| crystal | symmetry | system | theory | remark | electron affinity [eV] | measured |
|---|---|---|---|---|---|---|
| GaBNP | P3m1 | (11-20) surface, 6.4 Å film | r2SCAN+D4 | - | 3.7 | - |
| monoclinic Hf$_{3}$S$_{2}$Se$_{6}$Ti | C2/m | atomically thin sheet, 1L nanosheet | DFT (r2SCAN) | - | 5.4 | - |
| ScInSe2 | R3m | (11-20) surface, 7.6 Å film | hybrid DFT (HSE06) | - | 3.8 | - |
| rhombohedral zinc(II) selenide (11$\bar{2}$0) surface | R3m | d$_{slab}$ = 6.0 Å | HSEsol | - | 3.4 | ZnSe (F-43m): electron affinity = 4.09 eV (300 K) |
| tetragonal zinc silicate (100) surface | I$\bar{4}$2m | d$_{slab}$ = 4.7 Å | DFT-PBEsol | - | 4.9 | - |
| elpasolite-type AlCs$_{2}$F$_{6}$Na (110) surface | - | d$_{slab}$ = 12.1 Å | hybrid DFT (HSE06) | - | 1.4 | - |
| Mo$_{4}$SSe$_{2}$Te$_{5}$ | - | atomically thin sheet | WC | doubtful | 3.8 | - |
| orthorhombic AsNb$_{3}$P$_{2}$ (100) surface | Fdd2 | d$_{slab}$ = 3.6 Å | hybrid DFT (HSE06) | doubtful | 4.1 | - |
| orthorhombic HgSe$_{2}$Tl$_{2}$ (010) surface | Pbam | d$_{slab}$ = 11.4 Å | hybrid DFT (HSE06) | - | 3.6 | - |
| half-Heusler GeNiTi (110) surface | - | d$_{slab}$ = 11.9 Å | hybrid DFT (HSE06) | - | 3.8 | - |
| orthorhombic AuCa$_{2}$N (110) surface | Cmcm | d$_{slab}$ = 10.3 Å | r2SCAN+D4 | - | 2.4 | - |
| tetragonal As$_{4}$BeSn$_{2}$Zn (100) surface | I$\bar{4}$ | d$_{slab}$ = 14.3 Å | PBEsol+D3(BJ) | - | 4.0 | - |
| orthorhombic BaMgO$_{2}$ (010) surface | Pnma | d$_{slab}$ = 6.9 Å | DFT-PBEsol | doubtful: the cells may differ in a second way, such as a distortion that only some of them made, so their differences needn't come from the stated change | 2.4 | - |
| monoclinic Cd$_{2}$Pb$_{4}$S$_{3}$Se$_{3}$ (010) surface | C2/m | d$_{slab}$ = 18.5 Å | HISS+SOC | - | 4.2 | - |
| Ga4AlP5 | R3m | (11-20) surface, 5.8 Å film | AM05 | - | 4.9 | - |
| orthorhombic HfS$_{3}$SeSn (110) surface | Imm2 | d$_{slab}$ = 10.4 Å | HSE12s | - | 5.0 | - |
| CuC3NH4I | P-1 | sheet, 1 layer | HISS | - | 3.1 | - |
| In3Ga2PAs4 | Cm | (010) surface, 8.3 Å film | hybrid DFT (HSE06) | - | 3.7 | - |
| monoclinic In$_{3}$S$_{2}$Se$_{2}$ (010) surface | C2/m | d$_{slab}$ = 7.7 Å | DFT-PBEsol | - | 4.0 | - |
| Cu$_{2}$MoSe$_{4}$ | - | atomically thin sheet | DFT (LDA) | - | 4.6 | - |
| monoclinic S$_{4}$TiZr | P2/m | atomically thin sheet, 2-layer slab | DFT (r2SCAN) | - | 5.7 | - |
| hexagonal FrO$_{2}$Y (11$\bar{2}$0) surface | P6$_{3}$/mmc | d$_{slab}$ = 5.3 Å | DFT (r2SCAN) | - | 1.0 | - |
| tetragonal magnesium boron nitride (110) surface | P4/mmm | d$_{slab}$ = 6.5 Å | TPSS | - | 3.1 | - |
| orthorhombic CsHg$_{2}$InSe$_{4}$ (010) surface | I222 | d$_{slab}$ = 12.6 Å | WC | - | 3.8 | - |